Within DFT-HSE06, VOF₂ in C2, No. 5 is found to have a calculated band gap E_g of 2.95 eV.
RbSrCuF₆ in Imma, No. 74 was studied in DFT-r2SCAN, where its electron effective mass along a equals 2.0 m0.
Within DFT-r2SCAN, CdPtF₆ in P-31c, No. 163 is found to have an electron mass m* in the basal (ab) plane of 2.4 m0 and an effective electron mass in the c direction of 1.3 m0.
Cs₂KNpCl₆ in R-3m, No. 166 was studied in r²SCAN+U, where its shortest Np–Cl distance equals 2.73 Å, its shortest K–Cl distance equals 2.98 Å and its shortest Cs–Cl distance equals 3.82 Å.
Cs₂CdBr₄ in P2₁/c, No. 14 was studied in r²SCAN + spin-orbit coupling, where its hole-band spin splitting equals 0.00 meV, its spin-splitting parameter α of the valence band equals 0.00 eV Å, its SOC-induced conduction-band spin splitting equals 0.00 meV and its conduction band spin splitting parameter α_c equals 0.00 eV Å.
NbSe₂Br₂ in P-1, No. 2 was studied in r²SCAN+rVV10, where its elastic constant C24 equals -0.2 GPa, its elastic constant C25 equals 1.7 GPa, its elastic constant C26 equals 0.2 GPa, its elastic constant C34 equals -0.6 GPa, its elastic constant C35 equals -0.7 GPa and its elastic constant C36 equals 0.4 GPa.
Ta₄Pt₃S₁₆ in C2/m, No. 12 was studied in r²SCAN+rVV10, where its density of states at the Fermi level with spin-orbit coupling equals 0.10 per eV per atom and its atomization energy per atom with SOC equals 5.02 eV atom⁻¹.
Within DFT-r2SCAN, AgRhSe4 in P2/m is found to have a CIE 1976 lightness of 75, an a* coordinate in CIELAB color space of 2, a CIELAB b* of 4 and a chroma C* of 4.